When the ligand transfer F* + MoO2Cl2 → Cl* + MoO2FCl, which hands Cl to a top Li atom (originally bonded to 5 F) on LiF surface with (100) orientation (lateral cell area of 1.18 nm²) is calculated with r2SCAN+rVV10, the length of the new Cl-Li bond in the product is 2.37 Å.